pristine iridium (111) substrate, surface Ir atom (bonded to 9 Ir, and to Cl and W of the adsorbate; 0.1 Å above the adsorbate-free surface's top heavy atom; one of 2 alike) beside the adsorbed product of the step WCl4* → WCl3* + Cl* (earlier: WCl5 dissociates at its bond to Cl), adsorbate coverage of 0.98 per nm² | r2SCAN on r2SCAN+rVV10 geometries (remark: the product may have lower forms) | Bader charge of Ir (ground state) 0.05 e | Bader charge of Ir (with the core hole, counting its charge) -0.11 e | range of the initial-state Ir 4f7/2 shifts over the like atoms (highest less lowest) 0.11 eV